With r²SCAN, we obtain for the Ta-V-Mo compound Ta2V2Mo3 (C2/m) a plasma frequency of 5.76 eV, a rms Fermi velocity of 4.89 ×10⁵ m/s, a resistivity times mean free path of 8.00 ×10⁻¹⁶ Ω m², a lowest plasma frequency of 5.31 eV, a highest plasma frequency of 6.39 eV and a resistivity times mean free path along best axis of 6.63 ×10⁻¹⁶ Ω m².

Calculations on the Cu-Au-Ga compound Cu5Au4Ga (P-1) with r²SCAN yield a plasma frequency of 6.99 eV, a rms Fermi velocity of 9.76 ×10⁵ m/s, a resistivity times mean free path of 10.2 ×10⁻¹⁶ Ω m², a lowest plasma frequency of 6.58 eV, a highest plasma frequency of 7.50 eV and a resistivity times mean free path along best axis of 9.09 ×10⁻¹⁶ Ω m².

With r²SCAN, we obtain for SrCa4Mg2 (Cmmm) a plasma frequency of 3.45 eV, a rms Fermi velocity of 3.86 ×10⁵ m/s, a resistivity times mean free path of 17.5 ×10⁻¹⁶ Ω m², a lowest plasma frequency of 2.93 eV, a highest plasma frequency of 3.77 eV and a resistivity times mean free path along best axis of 15.1 ×10⁻¹⁶ Ω m².

With r²SCAN, we obtain for the lithium silver fluoride LiAg2F4 (Fddd) a plasma frequency of 0.80 eV, a rms Fermi velocity of 1.23 ×10⁵ m/s, a resistivity times mean free path of 105 ×10⁻¹⁶ Ω m², a lowest plasma frequency of 0.26 eV, a highest plasma frequency of 1.18 eV and a resistivity times mean free path along best axis of 51.8 ×10⁻¹⁶ Ω m².

With r²SCAN, we obtain for the Ca-Mg-In compound Ca3Mg2In2 (Immm) a plasma frequency of 3.76 eV, a rms Fermi velocity of 6.18 ×10⁵ m/s, a resistivity times mean free path of 24.9 ×10⁻¹⁶ Ω m², a lowest plasma frequency of 2.01 eV, a highest plasma frequency of 5.61 eV and a resistivity times mean free path along best axis of 12.9 ×10⁻¹⁶ Ω m².

With r²SCAN, we obtain for MgAg3Al (P21/c) a plasma frequency of 5.88 eV, a rms Fermi velocity of 8.84 ×10⁵ m/s, a resistivity times mean free path of 13.4 ×10⁻¹⁶ Ω m², a lowest plasma frequency of 5.33 eV, a highest plasma frequency of 6.32 eV and a resistivity times mean free path along best axis of 12.2 ×10⁻¹⁶ Ω m².

Calculations on ScNb2Al (P4/mmm) with r²SCAN yield a plasma frequency of 3.47 eV, a rms Fermi velocity of 3.84 ×10⁵ m/s, a resistivity times mean free path of 17.1 ×10⁻¹⁶ Ω m², a lowest plasma frequency of 3.32 eV, a highest plasma frequency of 3.76 eV and a resistivity times mean free path along best axis of 15.2 ×10⁻¹⁶ Ω m².

With r²SCAN, we obtain for the Ba-Au-Zn-Al compound BaAuZn2Al (I4mm) a plasma frequency of 4.37 eV, a rms Fermi velocity of 5.24 ×10⁵ m/s, a resistivity times mean free path of 17.4 ×10⁻¹⁶ Ω m², a lowest plasma frequency of 4.19 eV, a highest plasma frequency of 4.46 eV and a resistivity times mean free path along best axis of 15.2 ×10⁻¹⁶ Ω m².

Calculations on the Pt-Ag compound Pt3Ag2 (R-3m) with r²SCAN yield a plasma frequency of 6.82 eV, a rms Fermi velocity of 6.01 ×10⁵ m/s, a resistivity times mean free path of 7.59 ×10⁻¹⁶ Ω m², a lowest plasma frequency of 4.58 eV, a highest plasma frequency of 7.70 eV and a resistivity times mean free path along best axis of 6.09 ×10⁻¹⁶ Ω m².

With r²SCAN, we obtain for the La-Co compound La2Co (Pnma) a plasma frequency of 2.81 eV, a rms Fermi velocity of 3.04 ×10⁵ m/s, a resistivity times mean free path of 20.4 ×10⁻¹⁶ Ω m², a lowest plasma frequency of 2.70 eV, a highest plasma frequency of 2.89 eV and a resistivity times mean free path along best axis of 18.8 ×10⁻¹⁶ Ω m².

Calculations on Ni2O(PO4) (Pnma) with r2SCAN+U yield a plasma frequency of 0.73 eV, a rms Fermi velocity of 0.97 ×10⁵ m/s, a resistivity times mean free path of 109 ×10⁻¹⁶ Ω m², a lowest plasma frequency of 0.56 eV, a highest plasma frequency of 0.94 eV and a resistivity times mean free path along best axis of 61.7 ×10⁻¹⁶ Ω m².

With r²SCAN, we obtain for LaCo2B2 (I4/mmm) a plasma frequency of 3.78 eV, a rms Fermi velocity of 4.26 ×10⁵ m/s, a resistivity times mean free path of 15.0 ×10⁻¹⁶ Ω m², a lowest plasma frequency of 3.60 eV, a highest plasma frequency of 4.11 eV and a resistivity times mean free path along best axis of 12.7 ×10⁻¹⁶ Ω m².